Computed values

According to ωB97X-D3(BJ), the gas-phase silylation Ti(N(CH3)2)2Cl2 + Si2H6 → Ti(N(CH3)2)2(SiH3)Cl + SiH3Cl has a Ti-Si distance (new bond in the first product) of 2.53 Å, a Ti-Si Mayer bond order (new bond in the first product) of 0.92, a Hirshfeld charge on the Ti in the first product of 0.38 e, a Si-Cl distance (new bond in the second product) of 2.05 Å, a Si-Cl Mayer bond order (new bond in the second product) of 1.13 and a Hirshfeld charge on the Si in the second product of 0.34 e.